PET-OMat-S (machine-learned potential) run on In₃Ga₂P₂As₃ [R3m] finished: energy of formation = -0.24 eV/atom
r2SCAN run on Hf₄CN₃(112̄0) [R3̄m], 6.4 Å thick layer finished: work function = 3.42 eV
r2SCAN run on Sc4GaN5 [R-3m], neutral Ga vacancy, 40-atom cell (remark: doubtful: the moment doesn't fit the electron count, so bands are partly filled on this k-mesh) finished: net spin moment of the cell = 1.845 μB, largest spin moment on one atom = 0.200 μB
PBEsol run on HfSnO₄(100) [P4̄2₁m], 4.8 Å thick layer finished: electron affinity = 5.59 eV
PBE run on Hg₄Zn₂Se₂STe₃ [Pm] (remark: doubtful: it includes the strain energy of another functional's geometry) finished: energy of mixing from Hg4Zn2Se3Te3 and Hg4Zn2S3Te3 in the Pm structure = -0.762 meV/atom
vdW-DF2 run on orthorhombic molybdenum trioxide finished: mean electron mass = 1.11 m_e
PBEsol run on wolframite-type scandium tantalate [P2/c], Zr on the Sc site (ZrSc), site fraction 1/4 (remark: doubtful: the moment doesn't fit the electron count, so bands are partly filled on this k-mesh) finished: theoretical widest gap near the Fermi level = 4.014 eV, theoretical gap between filled and empty levels = 0.000 eV
PBEsol run on Bi₂O₂Te (bismuth oxytelluride) [I4/mmm], (101) surface plane, 11.4 Å thick layer finished: mean distance to the nearest neighbour = 2.401 Å, distance between the film's outermost nuclei = 9.694 Å, shortest distance between two atoms = 2.163 Å
PBEsol run on In3Al2GaN6 [P31m] finished: volume = 13.1 Å³/atom
PBEsol run on ordered In₀.₅Al₀.₅Sb(112̄0) [P3m1], 6.7 Å thick layer finished: mean distance to the nearest neighbour = 2.702 Å, distance between the film's outermost nuclei = 5.120 Å, shortest distance between two atoms = 2.646 Å
PBE run on CsRb₄Ca₂As₃ [I4/mmm] finished: lattice constant a = 5.454 Å, lattice constant c = 25.48 Å
MACE-MPA-0 (machine-learned potential) run on ordered Hf₀.₅Ti₀.₅N(112̄0) [P6̄m2], 4.5 Å thick layer finished: surface energy = 2.38 J/m2
PBEsol run on In₅AlAs₆ [P1], neutral In vacancy (VIn) (site 2 of 5), 36-atom supercell, referenced to the pure elements finished: defect formation energy = 3.27 eV
PBEsol run on Pb₃HgSeTe₃ [Amm2] finished: lowest optical phonon at the zone centre (negative if imaginary) = 24.94 cm⁻¹
PBE run on ScNbInC [P6̄m2], neutral C vacancy (VC), 32-atom simulation cell finished: density of states within about 0.4 eV of the Fermi level = 0.474 states/eV per atom
PBEsol+D3 run on In4TeSe2S [P3m1] finished: theoretical gap between filled and empty levels = 0.102 eV